DFT results

[LDA] cubic BaSrSnBiO6 (space group F-43m, cubic) (remark: doubtful: it includes the strain energy of another functional's geometry): ΔH_mix relative to Ba2SnBiO6 (Fm-3m) and Sr2SnBiO6 (Fm-3m) = 2.005 meV atom⁻¹